{"compound": "LaYS3", "space_group": "Pnma", "method": "r²SCAN+rVV10 and r²SCAN", "hole Fröhlich coupling constant": 1.87, "binding energy of the hole polaron [meV]": 67, "effective mass of the hole polaron [mₑ]": 0.96, "average LO phonon energy [meV]": 35}
{"compound": "Ge3Si13", "space_group": "P1", "method": "r²SCAN", "hole Fröhlich coupling constant": 0.001, "binding energy of the hole polaron [meV]": 0.019, "average LO phonon energy [meV]": 19}